DFT results

compound & symmetry & case & method & remark & result \\
\hline
monoclinic magnesium zirconate & #8 & -3.6% isotropic strain within the (001) plane & PBE & - & calculated smallest direct gap 2.849 eV \\
wurtzite manganese(II) oxide & #186 & (0001)-layered antiferromagnetic order & LAK & doubtful: it includes the strain energy of another functional's geometry & energy relative to the ferromagnetic start -55.70 meV per Mn atom \\